DFT results

gas-phase reaction Ru(hfac)2(CO)2 → Ru(hfac)(CO)2 + hfac, hfac: hexafluoroacetylacetonate | rev-vdW-DF2//PBE0-D3(BJ) (remark: not checked against measurements) | reaction enthalpy at 298 K: 357.9 kJ/mol
formation of MoO(BCl2O)Cl3 from MoO2Cl2 and BCl3 via gas-phase addition | ωB97M-V//ωB97X-D3(BJ) (remark: not checked against measurements) | enthalpy of reaction at 298 K: -39.5 kJ/mol | ΔG of reaction at 100 °C and 1 bar: 23.7 kJ/mol | ΔG of reaction at 200 °C and 1 bar: 41.6 kJ/mol | ΔG of reaction at 300 °C and 1 bar: 59.4 kJ/mol | ΔG of reaction at 400 °C and 1 bar: 77.2 kJ/mol